β-MoSi2 (P6222), point defect H_i
functional: DD-RSH-CAM
distance from the H atom to its nearest neighbour, Si (charge +1): 1.81 Å